Computed values

HSEsol, of the electrons alone, at long wavelengths gives orthorhombic Al1 B1 Ca1 O4 in #37 an optical index n of 1.581 and a refractive index anisotropy (Δn) of 0.045.
HSE06 gives orthorhombic Se2 Te1 Zr1 in #31 (carriers: both) a min[E_CB2(k) − E_CB1(k)] for k near the CBM (HSE06) of 0.00 eV, a smallest vertical energy difference, up to 5 eV, between the electron band and the next band near the conduction band edge in HSE06 of 0.00 eV, a smallest principal hole effective mass (HSE06) of 0.22 m₀, a maximum effective mass of holes over all directions with the HSE06 hybrid functional of 3.50 m₀, a hole density-of-states effective mass (HSE06) of 1.33 m₀ and an assured DOS mass m_d* for holes from HSE06 of 1.33 m₀.
r²SCAN predicts that tetragonal As3 Se1 Zr2 in #99 has a calculated electronic band gap of 0.00 eV.
HSE06 predicts that tetragonal copper mercury titanium sulfide (Cu2HgTiS4) in #111 has a calculated electronic band gap of 2.12 eV.